Simulation summary

CoCu$_{5}$ [#123], uniaxial strain ε = +2.25% along [001]
functional: MEAM (force field)
volume per atom: 12 Å3/atom

Mg3La2Ag [Pmm2]
functional: r²SCAN
DOS near E$_{F}$ (about ±0.4 eV): 0.777 states/eV per atom